fcc Ni(100) contact to chalcopyrite MgGeP2(001)
functional: r2SCAN+rVV10 with HSE06 band edges
remark: this method failed a lab check: a barrier's change between two metals on one substrate
electron barrier: 1.33 eV
hole barrier: 0.752 eV

trigonal Sc2C(0001) on a monoclinic Y2Si2O7(110) substrate
functional: r2SCAN+rVV10
shortest distance across: 2.15 Å
interface dipole: 2.12 eV

tetragonal Ba2CaWO6(001)/cubic BaSnO3(100) heterostructure
functional: r2SCAN+rVV10 with HSE06 band edges
valence offset (film less substrate): -0.137 eV
conduction offset (film less substrate): 1.52 eV

Ti4N5 [I4/m]
functional: r²SCAN
bulk modulus: 237 GPa